Calculations on the P–Ti complex (P$_{Si}$–Ti$_{Hf}$) in hafnon (HfSiO$_{4}$) (charge 0, spin 1/2, about C2v symmetry, nucleus: Si with 4 O at 1.63 Å, 3.5 Å from the atom with the most spin, mean of 2 alike) with PBEsol on HSE06 geometries (remark: the isotropic part lacks core polarization) yield an isotropic ²⁹Si hyperfine parameter A$_{iso}$ of -7.84 MHz and an anisotropic HF interaction constant b for ²⁹Si (defined by A∥ = a + 2b) of -0.62 MHz. Calculations on initially clean Ir(111) after adsorption of 11.8 O atoms per nm² (simulation cell with a 0.76 nm² cross-section parallel to the surface) with r²SCAN+rVV10 (remark: a rebuilt layer, which a real surface needn't reach; from a provisional projection) yield an average back-bond ICOHP to Ir before surface modification (bonds that stay intact, surface Ir that receives 2 added O) of -1.53 eV and an average back-bond ICOHP to Ir after surface modification (unbroken bonds, surface Ir with 2 added O) of -1.27 eV. Calculations on the gas-phase dissociation NbF4(NEtMe) → NbF4 + NEtMe with B2GP-PLYP-D3(BJ)//ωB97X-D3(BJ) (remark: not checked against measurements) yield a bond dissociation energy (BDE) at 0 K of 3.24 eV. With r2SCAN, we obtain for an O atom (bonded to 2 In and 2 Zn; to 2 In and 1 Zn without the defect; 2.88 Å from the defect) at interstitial H (charge -1; as H on metal; nearest metals In at 1.8 Å, Zn at 2.5 Å, Zn at 2.6 Å, Zn at 2.7 Å and Zn at 3.2 Å) in amorphous oxide of In and Zn in the atomic ratio 1:3 (remark: such values missed their lab check; a learned potential made the glass; usually not the lowest form at this charge; the sign means little, as η is near 1) an electric quadrupole coupling constant C_Q of the O-17 nucleus of -1.86 MHz and a quadrupolar asymmetry of 0.92. Calculations on the band of the Si-N stretch of NH2 bonded to Si (mixed with the motion of the slab's own bonds; 4 modes per cell) at the reacting site before the step N-H* + Hf(MeCp)2Me(OMe) → N-Hf(MeCp)2(OMe)* + CH4 on (0001)-oriented β-Si$_{3}$N$_{4}$ with 6.0 NH$_{2}$ and 6.0 NH surface species per nm² (cell covering 1.5 square nanometres) with PBEsol (remark: not checked against measurements) yield an IR band intensity per simulation cell (electric field along the surface normal) of 69 km/mol. With LDA, we obtain for polar orthorhombic (Pca21) Hf$_{0.5}$Zr$_{0.5}$O$_{2}$ with Sr on 3.12% of the cation sites and Ta on 6.25% of the cation sites (mechanically free, single SQS configuration Zr$_{15}$Hf$_{14}$Ta$_{2}$SrO$_{64}$, uniform polarization flip, spacer layers turn polar and polar layers turn into spacers) (remark: the same calculation in r2SCAN+rVV10 missed its lab check; real films switch at far lower fields) a homogeneous-switching coercive field from the path's steepest slope, forward of 12.8 MV/cm and an E$_{c}$ (intrinsic, max. path slope, backward) of 13.5 MV/cm. With PBEsol (partly with r²SCAN force constants) + T-matrix and Boltzmann transport, we obtain for C at an interstitial site (C$_{i}$) in zinc-blende Ge$_{0.5}$Si$_{0.5}$ (ordered model, q = +1, S = 1/2, without phonon-carrier scattering, n$_{def}$ = 1×10²⁰ cm⁻³) (remark: the same calculation in r2SCAN missed its lab check on dopants that give free carriers; leaves out scattering by the defect's spin or reorientation; from a small supercell, whose images affect the defect strongly; the real, disordered material conducts heat much less well) a reduction in lattice thermal conductivity at 300 K of 65 % and an added lattice thermal resistivity Δ(1/κ$_{L}$) at 300 K of 17 m K/kW. With r²SCAN+rVV10, we obtain for HNMe2 adsorbed on α-quartz SiO2(10-10) with 7.6 vicinal silanols per nm² (coverage 0.76 per nm², reacted: C2H8N (with H from the surface, unbound)) (remark: this method missed its lab check; other products may be lower) a reactive adsorption energy from the gas (negative if exothermic) of -1.03 eV. With HSE06, we obtain for oxygen vacancy near the GeO$_{2}$/Ge(111) interface (site in the amorphous GeO$_{2}$ film, 0.6 Å off interface 1, CN = 2 (Ge)) (remark: one site in one model; this method missed its lab check) an effective correlation energy U for defect charge q = 0 of 2.34 eV and an effective correlation energy U for defect charge q = -1 of 0.05 eV. Calculations on an ordered monolayer of the carboxylic acid C13H10O2 (R-COOH → RCOO* + ½ H2, R = biphenyl-4-yl) on bare Cu(100) (3.94 molecules per nm², 2 per cell) with r²SCAN+rVV10 on rev-vdW-DF2 geometries (remark: this kind of calculation missed its lab check; such changes were mostly too negative) yield a work-function modification Δϕ due to the coating of -1.48 eV. Calculations on an O atom (bonded to 2 Ga and 2 Zn at 1.83 to 2.14 Å) in amorphous In-Ga-Zn-O (In:Ga:Zn = 3:2:1) (defect-free, melt-quenched sample 8) with LAK on r²SCAN geometries (remark: such values missed their lab check; a learned potential made the glass) yield an electric quadrupole coupling constant C_Q of the O-17 nucleus of 3.47 MHz. With r2SCAN, we obtain for an O atom (bonded to 3 Ga; to 2 Ga without the defect; 3.34 Å from the defect) at an O vacancy (charge +2; the missing O was bonded to 3 Ga; nearest metals Ga at 2.0 Å, Ga at 2.2 Å, Ga at 2.6 Å, Ga at 3.1 Å and Ga at 3.4 Å) in amorphous Ga2O3 (remark: such values missed their lab check; a learned potential made the glass) an electric quadrupole coupling constant C_Q of the O-17 nucleus of 4.75 MHz and a quadrupolar asymmetry of 0.51. With HSE06 on r²SCAN geometries, we obtain for an O atom (bonded to 3 In and 1 Zn; 3.51 Å from the defect) at an O vacancy with one H 3.9 Å away (charge -1; as H on metal; the missing O was bonded to 2 In and 1 Ga; the metals nearest to the vacant site are In at 1.6 Å, In at 2.0 Å, In at 2.9 Å, In at 3.5 Å and Ga at 3.5 Å) in reduced-density amorphous InGaZnO$_{4}$ (ρ = 5.24 g cm⁻³) (remark: such values missed their lab check; a learned potential made the glass; metals trap two of the electrons, and in HSE06 such forms are almost never as stable as charge +1) an electric quadrupole coupling constant C_Q of the O-17 nucleus of 2.10 MHz. Calculations on Sb on Ti's site in amorphous TiN (mean over sites) with RPBE on r²SCAN geometries (remark: not checked against measurements; a learned potential made the glass; only 1 site gave a value; sites were chosen for an easy hop of the host's atom) yield an E$_{bind}$ to an adjacent Ti vacancy (> 0 for attraction) of 0.76 eV and a vacancy-mechanism activation energy referenced to Ti self-diffusion, ΔE$_{m}$ − E$_{b}$ with E$_{b}$ positive for attraction of -1.30 eV. Calculations on the Hf–vacancy complex (Hf$_{La}$–Va$_{O}$) in hexagonal La$_{2}$O$_{3}$ (charge -3, spin 1, on the O site with 4 La at a mean 2.39 Å, about Cs symmetry, nucleus: O with 1 Hf at 2.04 Å and 3 La at 2.43 to 2.61 Å, 2.61 Å from the atom with the most spin) with HSE06 (remark: the ground state is unsure) yield a ¹⁷O hyperfine coupling (A$_{xx}$ + A$_{yy}$ + A$_{zz}$)/3 of -2.95 MHz, a uniaxial hyperfine constant b of the oxygen-17 nucleus (A∥ = a + 2b) of -1.96 MHz, a local spin population from Voronoi analysis of 0.095 electrons, a s contribution to the site's PAW-sphere spin magnetisation of 0.001 electrons and a local p-channel spin population (PAW-sphere projection) of 0.027 electrons. Calculations on InAlP$_{2}$ (P-4m2) with a substitutional Zn concentration of 3.4×10²⁰/cm³ (3.12% of Al lattice sites) (ordered alloy supercell, periodic charge-neutral doping, pristine r2SCAN lattice constants, SOC not included) with r2SCAN (remark: the same calculation in HSE06 missed its lab check) yield a hole Drude effective mass of 0.596 m0 and an ω$_{p}$ (unscreened) of 0.887 eV. Calculations on the C–P complex (C$_{Si}$–P$_{Si}$) in 4H-SiC (4H polytype, charge 0, spin 1/2, on the quasi-cubic site of Si and the quasi-cubic site of Si, about C1 symmetry, nucleus: Si with 4 C at 1.88 to 1.90 Å, 2.67 Å from the atom with the most spin) with DD-PBE0 on HSE06 geometries (remark: this charge is never the stable one; the isotropic part lacks core polarization) yield an isotropic ²⁹Si hyperfine parameter A$_{iso}$ of -48.6 MHz and an anisotropic HF interaction constant b for ²⁹Si (defined by A∥ = a + 2b) of -2.99 MHz. Calculations on a Ga atom (neighbours O at 1.89, 1.96 and 2.20 Å; H at 1.79 Å; nearest metal Ga at 2.83 Å; 1.79 Å from the defect) with the most spin in its sphere at an O vacancy holding one H (charge 0; as H on metal; the missing O was bonded to 1 In, 1 Ga and 1 Zn; nearest metals In at 2.0 Å, Zn at 2.2 Å, Ga at 2.4 Å, Zn at 3.1 Å and Zn at 3.2 Å) in amorphous In-Ga-Zn oxide (In:Ga:Zn = 1:1:2) with LAK on r²SCAN geometries (remark: a learned potential made the glass; it may ionize in a larger cell; this form is never the stable one in HSE06) yield an atomic s spin population ρ$_{s}$ in the PAW sphere of 0.185 electrons, a l = 1 projected spin population in the atom's PAW augmentation sphere of 0.084 electrons and a d-projected spin population within the atomic PAW sphere of -0.004 electrons. Calculations on Al(N(CH$_{3}$)$_{2}$)(CH$_{3}$)/Al-terminated D0₂₃-ZrAl$_{3}$(110) with rev-vdW-DF2 yield a shortest Al–Zr bond length between adsorbate and surface of 2.84 Å, a d$_{min}$(Al_ads-Al_surf) of 2.86 Å, a shortest N–Al bond length between adsorbate and surface of 2.00 Å, an aluminum–carbon bond length in the adsorbate of 1.98 Å, an aluminum–nitrogen bond length in the adsorbate of 2.00 Å and a carbon–nitrogen bond length in the adsorbate of 1.48 Å. With ωB97M-V//r²SCAN+rVV10, we obtain for the reaction Ni(CO)4 → Ni(CO)3* + CO (neutral ligand's displacement) on hydroxylated α-Al$_{2}$O$_{3}$ substrate, (0001) face, bridging OH site density 15.3 nm⁻² (cell cross-section 1.37 nm² parallel to the surface) (remark: not checked against measurements) an adsorption energy before reaction, E(adsorbed) − E(separated) of -0.50 eV, an overall reaction energy, from separated reactants to separated products of 0.17 eV, an E(adsorbed products) − E(separated reactants), before desorption of 0.10 eV and a ΔE$_{des}$ of the gaseous product of 0.07 eV. With ωB97M-V/SMD//B3LYP-D4, we obtain for Zr–O bond cleavage in Zr(OH)F$_{2}$-OZr(OH)$_{3}$ (a cluster model of ZrO$_{2}$) by HF in aqueous solution (3 additional explicit H₂O, etchant at 1 mol L⁻¹, path starting with binding of the new group at the metal center) (remark: this method missed its lab check; the metal has fewer neighbors than in many solids, so may react far more easily than its film; the metal may hold too few waters; ωB97M-V's barriers on metals are below measured ones; forms with a further bridge, which can be much lower, were left out) a gas-phase electronic contribution to the activation free energy at 25 °C of 55.2 kJ mol⁻¹, an implicit solvation term in ΔG‡ (25 °C) of 0.1 kJ mol⁻¹, a contribution of the zero-point energy change to the free energy of activation at 25 °C of -2.4 kJ mol⁻¹, a finite-temperature enthalpy correction to the Gibbs free energy barrier (without ZPVE) at 25 °C of -0.6 kJ mol⁻¹ and an entropy term (-TΔS) of the free energy barrier at 25 °C of 1.2 kJ mol⁻¹. Calculations on an isolated Pt adatom at the B-type step (triangular microfacet) on Ti(0001) with transition-state theory on r²SCAN+rVV10 with PBEsol's prefactor (remark: this method missed its lab check on barriers; the prefactor is assumed, and may be tenfold off) yield a Γ$_{ex}$ per path for step descent at 25 °C of 5.4e+06 s⁻¹, a Γ$_{ex}$ per path for step descent at 100 °C of 7.2e+07 s⁻¹, a Γ$_{ex}$ per path for step descent at 250 °C of 1.4e+09 s⁻¹ and a Γ$_{ex}$ per path for step descent at 400 °C of 7e+09 s⁻¹. Calculations on AlSb (F-43m) with Cd replacing 3.12% of the Al atoms (5.4×10²⁰ cm⁻³) (neutral dopants in a periodic supercell, lattice constants fixed at the undoped r2SCAN+rVV10 values, without SOC) with r2SCAN (remark: the same calculation in HSE06 missed its lab check) yield a rigid-band optical mass of the undoped host at the same hole density of 0.417 m0 and an unscreened plasma energy of the undoped host in the rigid-band approximation at the same hole concentration of 1.33 eV. With r²SCAN+rVV10, we obtain for polar orthorhombic (Pca21) ZrO2 with V on 3.12% of the cation sites and N on 1.56% of the anion sites (stress-free, one quasi-random Zr31VO63N cell, uniform polarization reversal through the tetragonal structure) a volume per cation site (TS) of 33.97 Å3 and a theoretical band gap (at the transition state) of 2.45 eV.